First-principles data

Within WC, 3C-silicon carbide (F4̄3m, #216) is found to have an energy relative to the R3m structure of 0.04 meV/atom.
MgCdTe₂ (I4̄2d, #122) was studied in WC (remark: doubtful: it includes the strain energy of another functional's geometry), where its energy relative to the R3m structure equals 1.00 meV/atom.
zinc-blende ZnS (F-43m) was studied in PBE (remark: doubtful: it includes the strain energy of another functional's geometry), where its energy relative to the R3m structure equals -2.14 meV/atom.
SiSn (F4̄3m, #216) was studied in GFN1-xTB (tight binding), where its energy relative to the R3m structure equals -10.68 meV/atom.
Mg3ZnO4 (Pm-3m) was studied in MACE-MPA-0+D3(BJ) (machine-learned potential), where its energy relative to the R3m structure equals -70.19 meV/atom.